Simulation summary

compound & symmetry & system & theory & remark & result \\
\hline
zincite (zinc oxide) & - & vacancy-H pair (V_Zn–H_i), net spin 2 μB at charge +1 and 1 μB at charge 0 & HSE06 + one-dimensional multiphonon theory & the carrier changes its orbital on the way; from an extrapolated curve; such values missed their lab check badly, and real capture can be far faster & direct MPE hole capture cross section at 300 K (initial charge 0) 8.6e-16 cm²; direct MPE hole capture cross section at 150 K (initial charge 0) 3.9e-16 cm²; direct MPE hole capture cross section at 450 K (initial charge 0) 1.2e-15 cm²; direct multiphonon rate coefficient for hole capture at T = 300 K into the defect with initial charge q = 0 7.7e-09 cm³/s; local Arrhenius activation energy of the cross-section for capturing a hole at charge 0, near 300 K 0.03 eV \\
w-aluminum nitride & - & interstitial O atom (O_i), net spin 1 μB at charge -1 and 0 μB at charge -2, in a metastable form at charge -2 & HSE06 + one-dimensional multiphonon theory & one charge is never the lowest (negative U); one vibration describes it poorly; other routes probably dominate; such values missed their lab check badly, and real capture can be far faster & direct MPE hole capture cross section at 300 K (initial charge -2) 3e-20 cm²; direct MPE hole capture cross section at 150 K (initial charge -2) 3.1e-20 cm²; direct MPE hole capture cross section at 450 K (initial charge -2) 5.1e-20 cm²; direct multiphonon rate coefficient for hole capture at T = 300 K into the defect with initial charge q = -2 2.8e-13 cm³/s; local Arrhenius activation energy of the cross-section for capturing a hole at charge -2, near 300 K 0.02 eV \\
alpha-alumina & R-3c, no. 167 & Zr replacing Al (Zr_Al), net spin 0 μB at charge +1 and 1 μB at charge 0 & HSE06 + one-dimensional multiphonon theory & the carrier changes its orbital on the way; from an extrapolated curve; other routes probably dominate; depends on where the coupling is taken; such values missed their lab check badly, and real capture can be far faster & σn (direct multiphonon, 300 K, q = +1) 2.8e-15 cm²; σn (direct multiphonon, 150 K, q = +1) 4.8e-15 cm²; σn (direct multiphonon, 450 K, q = +1) 2.4e-15 cm²; direct multiphonon rate coefficient for electron capture at T = 300 K into the defect with initial charge q = +1 5.2e-08 cm³/s; activation energy of the electron capture cross-section near 300 K, charge state +1 -0.01 eV \\
rock salt magnesium oxide & - & Au replacing Mg (Au_Mg), net spin 2 μB at charge +1 and 1 μB at charge 0 & HSE06 + one-dimensional multiphonon theory & the spin is unsure; the carrier changes its orbital on the way; from an extrapolated curve; other routes probably dominate; such values missed their lab check badly, and real capture can be far faster & σn (direct multiphonon, 300 K, q = +1) 1.9e-23 cm²; σn (direct multiphonon, 150 K, q = +1) 5.9e-24 cm²; σn (direct multiphonon, 450 K, q = +1) 1.9e-22 cm²; direct multiphonon rate coefficient for electron capture at T = 300 K into the defect with initial charge q = +1 3.7e-16 cm³/s; activation energy of the electron capture cross-section near 300 K, charge state +1 0.11 eV \\
α-quartz SiO2 & P3221 & Zr on Si's site next to interstitial Li, net spin 1 μB at charge 0 and 0 μB at charge -1 & DD-r2SCAN + one-dimensional multiphonon theory with HSE06 coupling & a lower electronic state was found; one vibration describes it poorly; such values missed their lab check badly, and real capture can be far faster & σn (direct multiphonon, 300 K, q = 0) 9.7e-16 cm² \\
rutile (titanium dioxide) & - & Cr replacing Ti (Cr_Ti), net spin 2 μB at charge 0 and 3 μB at charge -1 & r2SCAN + one-dimensional multiphonon theory with HSE06 coupling & depends on the cell's size; the host also self-traps holes; near or past the s-wave limit, so it only shows fast capture; such values missed their lab check badly, and real capture can be far faster & direct MPE hole capture cross section at 300 K (initial charge -1) 2.4e-14 cm² \\
ordered Hf0.5Zr0.5O2 & Pc, no. 7 & F-H pair (F_O–H_i), on the O site with 1 Hf + 2 Zr neighbours at a mean 2.11 Å, net spin 0 μB at charge 0 and 1 μB at charge -1 & HSE06 + one-dimensional multiphonon theory & one charge is never the lowest (negative U); from an extrapolated curve; such values missed their lab check badly, and real capture can be far faster & σn (direct multiphonon, 300 K, q = 0) 1.7e-15 cm²; σn (direct multiphonon, 150 K, q = 0) 1.2e-15 cm²; σn (direct multiphonon, 450 K, q = 0) 1.9e-15 cm²; direct multiphonon rate coefficient for electron capture at T = 300 K into the defect with initial charge q = 0 1.4e-08 cm³/s; activation energy of the electron capture cross-section near 300 K, charge state 0 0.01 eV \\
hexagonal boron nitride & - & Be replacing B (Be_B), net spin 1 μB at charge 0 and 0 μB at charge -1 & HSE06 + one-dimensional multiphonon theory & from an extrapolated curve; near or past the s-wave limit, so it only shows fast capture; such values missed their lab check badly, and real capture can be far faster & direct MPE hole capture cross section at 300 K (initial charge -1) 2.8e-13 cm²; direct MPE hole capture cross section at 150 K (initial charge -1) 5.5e-13 cm²; direct MPE hole capture cross section at 450 K (initial charge -1) 1.9e-13 cm²; direct multiphonon rate coefficient for hole capture at T = 300 K into the defect with initial charge q = -1 2.1e-06 cm³/s; local Arrhenius activation energy of the cross-section for capturing a hole at charge -1, near 300 K -0.03 eV \\